[rVV10] FeSi2 (iron disilicide) (No. 123), +1.5% [100] uniaxial strain (remark: doubtful: differences from other cells or methods may come from unequal k-meshes, smearings or other settings; without LO-TO splitting): highest zone-center phonon frequency = 531 cm-1